First-principles data

WC predicts that SnGe (P-3m1) (at 1 GPa) has an atomic volume of 28.1 A^3/atom.

GGA-PBEsol predicts that MoV (Pm-3m) has a B$_0$ of 244 GPa.

GW (G0W0 from PBE) predicts that half-Heusler YNiBi (F-43m) (at 4 GPa) has a calculated E$_g$ of 0.76 eV.

r²SCANh predicts that Al$_6$GaP$_4$As$_3$ (R3m) (+2% biaxial strain in the (11-20) plane) has a calculated direct band gap of 2.354 eV.

MS-PBEl predicts that SrBa$_5$B$_2$P$_2$O$_6$ (P-6m2) has a formation enthalpy of -2.30 eV atom⁻¹.

SCAN predicts that Cr$_2$Sr$_2$OSe$_2$F$_2$ (I4/mmm) (at 12 GPa) has a calculated E$_g$ of 0.00 eV.

GGA-PBEsol gives MgZrAuPd (F-43m) (remark: without LO-TO splitting) an ω$_{max}$(Γ) of 254 1/cm.

DFT-LDA predicts that TiWMoIr (F-43m) has a formation enthalpy of -0.33 eV atom⁻¹.

SevenNet-l3i5 (machine-learned potential) predicts that ZrNiCuAl (P-6m2) has a softest optical mode frequency at q = 0 (negative if unstable) of 97.96 1/cm.

GGA-PBEsol predicts that K$_2$Cs$_2$OAt$_2$ (I4/mmm) has a m$_e$* of 0.28 m_0.

r²SCAN gives Zr$_6$BSi$_2$ (P-62m) (on the lattice of Ti6BSi2) a density of states within about 0.2 eV of the Fermi energy of 0.775 states/eV per atom.

MACE-MPA-0 (machine-learned potential) predicts that Sc$_2$TeS (P6$_3$/mmc) (-3.6% biaxial strain in the (0001) plane) has an atomic volume of 20.3 A^3/atom.

PET-OMat-S (machine-learned potential) gives In$_2$YCsI$_4$Br$_2$ (P1) (+2% uniaxial strain along [001]) an atomic volume of 49.0 A^3/atom.

r²SCAN predicts that beryllium zinc oxide (BeZn$_3$O$_4$) (I-42m) has a formation enthalpy of -1.93 eV atom⁻¹.

PET-MAD-S 1.6 (machine-learned potential) gives silver zinc hafnium telluride (Ag$_2$ZnHfTe$_4$) (I-42m) a B$_0$ of 46 GPa.

r²SCAN predicts that Li$_3$TaO$_4$ (lithium orthotantalate) (C2/m) (+2% biaxial strain in the (001) plane) has a cell parameter a of 10.02 Å, a cell length b of 3.102 Å, a c-axis lattice parameter of 5.091 Å, a density of 5.743 g/cc, a nearest-neighbor distance averaged over all atoms of 1.982 Å and a shortest center-to-vertex distance in the O coordination polyhedron of 1.935 Å.

r²SCAN gives Sc2GaP (Cmcm) (-1% biaxial strain in the (001) plane) a density of states within about 0.2 eV of the Fermi energy of 0.491 states/eV per atom, a strain energy of 1.987 meV atom⁻¹ and an average in-plane stress (tensile positive) of -1.628 GPa.

GGA-PBEsol predicts that the Ba-Zn compound Ba$_2$Zn (I4/mcm) has a formation enthalpy of -0.06 eV atom⁻¹.

HSE gives Au3PS4 (P-43m) (remark: doubtful) a calculated E$_g$ of 0.29 eV.

GGA-PBEsol predicts that GaInAg$_2$SSe$_3$ (P1) has a B$_0$ of 53 GPa.

MS1 gives SnScIO$_6$ (P312) a formation enthalpy of -1.50 eV atom⁻¹.

PET-OMat-S (machine-learned potential) gives Sn$_5$S$_2$Te$_3$ (Cm) a G$_{VRH}$ of 15.21 GPa, a VRH Young's modulus of 39.15 GPa, a ν (Hill average) of 0.287, an aggregate compressional wave velocity V$_P$ of 2.969 km s⁻¹, a polycrystalline transverse sound velocity of 1.623 km s⁻¹ and a Debye temperature derived from elastic moduli of 173.6 K.

HSE gives Au4Ga3 (I4/mmm) a calculated E$_g$ of 0.00 eV.

PET-OMat-S (machine-learned potential) predicts that YRuCu (Imma) (-1% biaxial strain in the (001) plane) has a strain energy of 1.773 meV atom⁻¹ and an average in-plane stress (tensile positive) of -1.675 GPa.